r2SCAN run on Ag1 Cu1 Ge1 Te4 Zn1 [I4̄, #82] finished: bulk elastic modulus = 50 GPa